DFT results

DFT-LDA predicts that a (110)-oriented slab of MgAgBi (slab thickness of about 12 Å) has a calculated energy band gap of 0.00 eV.
DFT (r2SCAN) predicts that the Ag_Mo defect in Cr3Si-type Mo3Al (1 of 24 replaced) has a lattice parameter a of 4.957 Å, a mean dopant–neighbour distance over the 14 closest atoms of 2.911 Å and a volumetric strain based on volume per atom of 0.664 %.
DFT (PBEsol) gives Fe10Co12AlIn [C2/m, No. 12] a N(E) within ~0.4 eV of E_F of 0.790 states/eV per atom, a spin polarization near E_F of -56.29 %, a largest on-site spin moment of 2.798 Bohr magnetons and an E_mix (ref. Fe5Co6In and Fe5Co6Al, both Immm) of 2.082 meV per atom.
DFT (PBEsol) gives the CoNiCu2 (11-20) surface [R3m, No. 160] (film thickness 7.4 Å) a nearest-neighbor distance averaged over all atoms of 2.383 Å, a slab thickness between the outermost nuclei of 6.155 Å and a shortest interatomic distance of 2.298 Å.
optB86b-vdW gives the (101) surface of CaZn4Al2 [I4/mmm] (8.2 Å film) a work function φ of 4.49 eV.
DFT (r2SCAN) predicts that the LiVTiSe4 (010) surface [Cm, No. 8] (film thickness 8.7 Å) (remark: doubtful) has an E_vac − E_VBM of 5.32 eV.
DFT (PBEsol) gives the MgNi2H3 (110) surface [Cmce, No. 64] (film thickness 6.0 Å) a work function φ of 4.10 eV.
DFT-LDA predicts that the ThNiSi (110) surface [I4_1md, No. 109] (film thickness 10.0 Å) has a work function φ of 3.77 eV.
DFT (r2SCAN) predicts that Nb3Mo2 [I4/mmm] has a N(E) within ~0.4 eV of E_F of 0.803 states/eV per atom.
SevenNet-0 (machine-learned potential) gives the Cu_Co defect (16-fold site) in ZrCo5 [F-43m, No. 216] (1 of 20 replaced) an energy of substitution of 0.12 eV.
DFT (PBEsol) gives the CoCu2Al2 (110) surface [I4mm, No. 107] (film thickness 8.4 Å) a net magnetic moment μ of 0.00 μB/atom.
DFT (PBEsol) predicts that the Fe_Co defect (site 2 of 3) in Sr2RuCo3Ge4 [C222, No. 21] (1 of 9 replaced) (remark: doubtful: it relaxed to a cell whose proportions differ from the given one's by over 8%) has a N(E) within ~0.4 eV of E_F of 0.612 states/eV per atom.